Calculations on ordered Pb2Sn0.5Ge0.5Br6 (C2/m, No. 12) with rVV10 yield a harmonic average of the effective mass of holes over crystal directions of 1.837 m0, a G_VRH of 8.03 GPa, a Young's modulus (Voigt–Reuss–Hill average) of 21.11 GPa, a highest Γ-point phonon frequency of the simulation cell of 161.9 cm-1 and a ν_VRH of 0.314.